At the r²SCAN level, the (201) surface of Sc$_6$Mn$_3$Ni$_6$RuGa$_2$ (C2/m, No. 12) shows a surface energy of 1.83 J/m2.
According to r²SCAN, ScAl$_3$O$_6$ (P2$_1$/c, No. 14) has a volume of 10.3 Å^3/atom.